At the r2SCAN with HSE06 band edges level, Fe on Ga's site in GaAl2N3 (Cc) shows an ε(2+/+) − E$_{v}$ of 0.33 eV, an E$_{c}$ − ε(2+/+) of 4.24 eV, an ε(+/0) − E$_{v}$ of 0.89 eV, an E$_{c}$ − ε(+/0) of 3.68 eV, an ε(0/−) − E$_{v}$ of 3.61 eV and an E$_{c}$ − ε(0/−) of 0.96 eV.
According to HSE, antisite S on the Zn sublattice in ordered Mg$_{0.5}$Zn$_{0.5}$S (#115) (remark: further charges may be stable) has an ε(2+/+) − E$_{v}$ of 0.48 eV, an E$_{c}$ − ε(2+/+) of 3.32 eV, an ε(+/0) − E$_{v}$ of 0.79 eV, an E$_{c}$ − ε(+/0) of 3.02 eV, an ε(0/2−) − E$_{v}$ of 2.23 eV and an E$_{c}$ − ε(0/2−) of 1.57 eV.
At the DD-RSH-CAM level, an O monovacancy in calcium magnesium diphosphate (#2) (Wyckoff position 2i (0.37, 0.1, 0.66)) (remark: further charges may be stable) shows an ε(2+/0) − E$_{v}$ of 4.76 eV and an E$_{c}$ − ε(2+/0) of 4.97 eV.
According to r2SCAN with HSE06 band edges, the P self-interstitial in Al1 Ca3 P3 (#62) (remark: further charges may be stable) has an ε(3+/2+) − E$_{v}$ of 0.25 eV, an E$_{c}$ − ε(3+/2+) of 1.30 eV, an ε(2+/+) − E$_{v}$ of 0.35 eV, an E$_{c}$ − ε(2+/+) of 1.21 eV, an ε(+/0) − E$_{v}$ of 0.82 eV and an E$_{c}$ − ε(+/0) of 0.74 eV.
At the HSE level, a substitutional Mg impurity at the Cu site in Cd1 Cu2 Ge1 S2 Te2 (#5) shows an ε(+/0) − E$_{v}$ of 1.04 eV and an E$_{c}$ − ε(+/0) of 0.00 eV.
At the HSE level, a substitutional Li impurity at the Mg site in Mg2 N2 Sr1 (#164) (remark: further charges may be stable) shows an ε(0/−) − E$_{v}$ of 0.38 eV and an E$_{c}$ − ε(0/−) of 2.53 eV.
According to DD-RSH-CAM, antisite Ge on the Ga sublattice in silver gallium germanium sulfide (#82) (remark: further charges may be stable) has an ε(+/−) − E$_{v}$ of 2.74 eV and an E$_{c}$ − ε(+/−) of 0.99 eV.
At the PBE0 level, Al on Si's site next to interstitial H in alpha-quartz SiO2 (P3221) (remark: Al_Si–H_i(-2) is lower with its parts further apart) shows an ε(0/2−) − E$_{v}$ of 6.95 eV.